First-principles data

formula; system; theory; remark; enthalpy of the singlet transition state for step 1 of 2 relative to the separated reactants at 298 K [kJ/mol]
gas-phase protolysis Mo(CH2CHCH2)Cp(CO)2 + HCl → MoCpCl(CO)2 + CH3CHCH2; -; PBE0-D3(BJ)//ωB97X-D3(BJ); the same calculation in ωB97M-V missed its lab check on activation energies; 71.2
the gas-phase protolysis Ru(EtCp)(dmpd) + HI → Ru(EtCp)I + Hdmpd; Hdmpd: 2,4-dimethyl-1,3-pentadiene, dmpd: 2,4-dimethylpentadienyl; r²SCAN-D4//ωB97X-D3(BJ); "the same calculation in ωB97M-V missed its lab check on activation energies; a far lower saddle may exist"; -20.5
reaction CpNi(C3H5)(g) + AlH(CH3)2(g) → CpNiH(g) + Al(CH2CHCH2)(CH3)2(g); -; PW6B95-D3(BJ)//ωB97X-D3(BJ); "not checked against measurements; spin-contaminated"; -0.6
gas-phase reaction SiCl(CH3)3 + Si(NH2)4 → Si(CH3)3(NH2) + SiCl(NH2)3; "second reactant: a molecular model of an amino group; surface modeled: silicon nitride"; PBE0-D3(BJ)//ωB97X-D3(BJ); not checked against measurements; 69.7